DFT results

Compound & Space group & System & Functional & Relative energy E$_{rel}$ (reference: I41md structure) [meV per atom] \\
\hline
niobium phosphide & P6$_{3}$/mmc, No. 194 & wurtzite input cell & PET-OMat-S (machine-learned potential) & 431.4 \\